rhombohedral Nb2Ru3Sn2 intermetallic (R3m) by r2SCAN with spin–orbit coupling (remark: The undoped crystal's own electrons and holes change the coefficient by 10 μV/K or more up to 10¹⁸ per cm³ at 300 K, up to 10¹⁹ at 600 K and up to 10²⁰ at 900 K, and the second set's often at heavier doping and lower temperature too. Those values, of which some even have their sign reversed, hang on the gap, and on giving electrons and holes the same relaxation time. HSE06 gives these bands a gap of 0.69 eV) -> 300 K conductivity-to-relaxation-time ratio (undoped) 0.017 ×10¹⁸ per Ω m s, 600 K conductivity-to-relaxation-time ratio (undoped) 0.66 ×10¹⁸ per Ω m s, 900 K conductivity-to-relaxation-time ratio (undoped) 2.7 ×10¹⁸ per Ω m s
Ag2CdSiTe3S (Cm) by r2SCAN with spin–orbit coupling (remark: The undoped crystal's own electrons and holes change the coefficient by 10 μV/K or more up to 10¹⁹ per cm³ at 900 K, and the second set's often at heavier doping and lower temperature too. Those values hang on the gap, and on giving electrons and holes the same relaxation time. r2SCAN usually makes a gap too narrow. HSE06 gives these bands a gap of 1.13 eV) -> electrical conductivity per relaxation time σ/τ of the undoped material in its most conductive direction at 600 K 0.0054 ×10¹⁸ per Ω m s, electrical conductivity per relaxation time σ/τ of the undoped material in its most conductive direction at 900 K 0.10 ×10¹⁸ per Ω m s, undoped electrical conductivity normalised by relaxation time τ (second principal axis, 600 K) 0.0040 ×10¹⁸ per Ω m s, undoped electrical conductivity normalised by relaxation time τ (second principal axis, 900 K) 0.071 ×10¹⁸ per Ω m s, relaxation-time-normalized conductivity at 600 K (undoped, third-highest principal value) 0.0033 ×10¹⁸ per Ω m s, relaxation-time-normalized conductivity at 900 K (undoped, third-highest principal value) 0.061 ×10¹⁸ per Ω m s
SrAu2GeSe4 (I222) by HSE06 with spin–orbit coupling -> 600 K conductivity-to-relaxation-time ratio (undoped) 7.4e-05 ×10¹⁸ per Ω m s, 900 K conductivity-to-relaxation-time ratio (undoped) 0.0051 ×10¹⁸ per Ω m s
rhombohedral thallium bismuth telluride (R-3m) by r2SCAN with spin–orbit coupling (remark: The undoped crystal's own electrons and holes change the coefficient by 10 μV/K or more up to 10¹⁹ per cm³ at 300 K, up to 10¹⁹ at 600 K and up to 10²⁰ at 900 K, and the second set's often at heavier doping and lower temperature too. Those values, of which some even have their sign reversed, hang on the gap, and on giving electrons and holes the same relaxation time. r2SCAN usually makes a gap too narrow. HSE06 gives these bands a gap of 0.05 eV) -> 300 K conductivity-to-relaxation-time ratio (undoped) 0.67 ×10¹⁸ per Ω m s, 600 K conductivity-to-relaxation-time ratio (undoped) 3.4 ×10¹⁸ per Ω m s, 900 K conductivity-to-relaxation-time ratio (undoped) 8.1 ×10¹⁸ per Ω m s